Crystal & Space group & Case & Functional & Remark & Result \\
\hline
Sr$_{3}$MgIn$_{2}$ & - & (110) slab, about 9 Å thick, with tin in place of the outermost indium & r2SCAN meta-GGA & - & near-Fermi-level density of states (DOS, window half-width ≈ 0.2 eV) 0.612 states/eV per atom \\
Sc$_{3}$Zn$_{2}$In & No. 123 & (110)-oriented surface, 11.7 Å thick film & HSEsol & - & near-Fermi-level density of states (DOS, window half-width ≈ 0.2 eV) 0.633 states/eV per atom \\
Cu3In & P63/mmc & - & PET-OMat-S (machine-learned potential) & - & ΔE$_{f}$ 0.00 eV atom⁻¹ \\
Hf$_{3}$Ir$_{2}$CuAl$_{3}$ & No. 189 & - & DFT-LDA & doubtful: it includes the strain energy of another functional's geometry & ΔE$_{f}$ -0.75 eV atom⁻¹ \\